First-principles data

With r2SCAN, we obtain for a (101) slab of In₄GeS₃ (space group #139) a specific surface energy of 0.46 J/m².